{"formula": "tetragonal ZrSc2Mg2", "sg": "I4/mmm", "xc": "HSE", "mean atomic volume [A^3/atom]": 23.6}
{"formula": "trigonal ZrLuY", "sg": "P3m1", "xc": "r²SCAN", "E_f [eV per atom]": 0.11}
{"formula": "rhombohedral Hf2SrBaO6", "sg": "R3", "case": "+2.25% shear strain between [0001] and [11-20]", "xc": "DD-RSH-CAM", "calculated Eg (direct) [eV]": 7.603}
{"formula": "tetragonal Al3Ag2", "sg": "I4/mmm", "xc": "r2SCAN+SOC", "calculated E_gap [eV]": 0.00}